crystal & space group & functional & result \\
\hline
OTi₄Zn₂ & C2/m, monoclinic & PBEsol & ρ_calc 5.81 g cm⁻³; decomposition energy (negative if stable) 40 meV/atom; total DOS at the Fermi energy 1.03 per eV per atom \\
S₃Sr & Aea2, orthorhombic & HSEsol & computed smallest valence-to-conduction band separation at the same k-point 1.96 eV; computed band gap with SOC 1.96 eV; ρ_calc 3.15 g cm⁻³; decomposition energy (negative if stable) 22 meV/atom \\